Calculated properties

C5 Hf4 Nb1 (C2/m, #12), Va_Hf^{0} defect (site 2 of 2), 30-site supercell / PBEsol+DMFT / maximum PM-phase persistent d-shell moment: 0.042 Bohr magnetons / largest instantaneous d-shell magnetic moment: 1.628 Bohr magnetons
La3 Sc1 Y12 (P4/mmm, #123) / r2SCAN+SOC / mean density of states in a window of roughly ±0.4 eV centred on EF: 1.613 states/eV per atom